At the AMSET without the carriers' screening of phonons (r2SCAN's bands fitted to HSE06's, with spin-orbit coupling) level, alpha-arsenic(III) telluride (temperature: 600, bands: hse06, carriers: electrons, doping: 19) shows a polar optical phonon scattering rate of electrons in the pure crystal at 600 K of 62.9 per ps and a Seebeck coefficient calculated with AMSET at 600 K and an electron concentration of 10¹⁹ cm⁻³ of -304 uV/K.
At the AMSET without the carriers' screening of phonons (r2SCAN's bands fitted to HSE06's, with spin-orbit coupling) level, Al$_{2}$AuCuTe$_{4}$ (No. 121) (temperature: 600, bands: hse06, carriers: electrons, doping: 19) shows a polar optical phonon scattering rate of electrons in the pure crystal at 600 K of 35.3 per ps and a Seebeck coefficient calculated with AMSET at 600 K and an electron concentration of 10¹⁹ cm⁻³ of -193 uV/K.
At the AMSET without the carriers' screening of phonons (r2SCAN's bands fitted to HSE06's, with spin-orbit coupling) level, Sb$_{2}$Zn (No. 14) (temperature: 600, bands: hse06, carriers: electrons, doping: 19) shows a polar optical phonon scattering rate of electrons in the pure crystal at 600 K of 15.2 per ps and a Seebeck coefficient calculated with AMSET at 600 K and an electron concentration of 10¹⁹ cm⁻³ of -355 uV/K.
At the AMSET without the carriers' screening of phonons (r2SCAN's bands fitted to HSE06's, with spin-orbit coupling) level, AsSbZn (No. 92) (temperature: 600, bands: hse06, carriers: electrons, doping: 19) shows a polar optical phonon scattering rate of electrons in the pure crystal at 600 K of 10.3 per ps and a Seebeck coefficient calculated with AMSET at 600 K and an electron concentration of 10¹⁹ cm⁻³ of -240 uV/K.
At the AMSET without the carriers' screening of phonons (r2SCAN's bands fitted to HSE06's, with spin-orbit coupling) level, Rb2Na2Sn2Sb2BrCl (R3m) (temperature: 600, bands: hse06, carriers: electrons, doping: 19) shows a polar optical phonon scattering rate of electrons in the pure crystal at 600 K of 153.6 per ps and a Seebeck coefficient calculated with AMSET at 600 K and an electron concentration of 10¹⁹ cm⁻³ of -446 uV/K.
According to AMSET (r2SCAN's bands fitted to HSE06's, with spin-orbit coupling), As$_{2}$S$_{3}$ (diarsenic trisulfide) (No. 173) (temperature: 600, bands: hse06, carriers: electrons, doping: 21) has a polar optical phonon scattering rate of electrons in the pure crystal at 600 K of 128.8 per ps and an AMSET-calculated thermoelectric power at 600 K with 10²¹ conduction electrons/cm³ of -159 uV/K.
According to r²SCAN, Se$_{2}$Sn$_{3}$Te (No. 62) (temperature: 600, carriers: electrons, doping: 19) has a polar optical phonon scattering rate of electrons in the pure crystal at 600 K of 81.8 per ps, a conduction-band deformation potential of 3.1 eV and an ε$_{∞}$ (AMSET input) of 16.7.
At the AMSET without the carriers' screening of phonons (r2SCAN's bands fitted to HSE06's, with spin-orbit coupling) level, As$_{2}$Cd$_{3}$HgP$_{3}$Sb$_{3}$ (No. 4) (temperature: 600, bands: hse06, carriers: electrons, doping: 19) shows a polar optical phonon scattering rate of electrons in the pure crystal at 600 K of 67.0 per ps and a Seebeck coefficient calculated with AMSET at 600 K and an electron concentration of 10¹⁹ cm⁻³ of -382 uV/K.
At the AMSET without the carriers' screening of phonons (r2SCAN's bands fitted to HSE06's, with spin-orbit coupling) level, InSiTe$_{3}$ (No. 148) (temperature: 600, bands: hse06, carriers: electrons, doping: 19) shows a polar optical phonon scattering rate of electrons in the pure crystal at 600 K of 118.4 per ps and a Seebeck coefficient calculated with AMSET at 600 K and an electron concentration of 10¹⁹ cm⁻³ of -424 uV/K.
According to AMSET without the carriers' screening of phonons (r2SCAN's bands fitted to HSE06's, with spin-orbit coupling), AgAuBeSiTe$_{4}$ (No. 82) (temperature: 600, bands: hse06, carriers: electrons, doping: 19) has a polar optical phonon scattering rate of electrons in the pure crystal at 600 K of 46.6 per ps and a Seebeck coefficient calculated with AMSET at 600 K and an electron concentration of 10¹⁹ cm⁻³ of -284 uV/K.
At the AMSET without the carriers' screening of phonons (r2SCAN's bands fitted to HSE06's, with spin-orbit coupling) level, AgBeCuSnTe$_{4}$ (No. 82) (temperature: 600, bands: hse06, carriers: electrons, doping: 19) shows a polar optical phonon scattering rate of electrons in the pure crystal at 600 K of 22.2 per ps and a Seebeck coefficient calculated with AMSET at 600 K and an electron concentration of 10¹⁹ cm⁻³ of -276 uV/K.
According to AMSET without the carriers' screening of phonons (r2SCAN's bands fitted to HSE06's, with spin-orbit coupling), CuAuAs2Te2 (Cc) (temperature: 600, bands: hse06, carriers: electrons, doping: 19) has a polar optical phonon scattering rate of electrons in the pure crystal at 600 K of 9.5 per ps, an electrical conductivity at an electron concentration of 10¹⁹ cm⁻³ and 600 K (AMSET) of 427 S/cm and a Seebeck coefficient calculated with AMSET at 600 K and an electron concentration of 10¹⁹ cm⁻³ of -401 uV/K.
At the r²SCAN level, IrRhS$_{3}$ (No. 148) (temperature: 600, carriers: electrons, doping: 19) shows a polar optical phonon scattering rate of electrons in the pure crystal at 600 K of 12.7 per ps, a conduction-band deformation potential of 3.8 eV and an ε$_{∞}$ (AMSET input) of 18.4.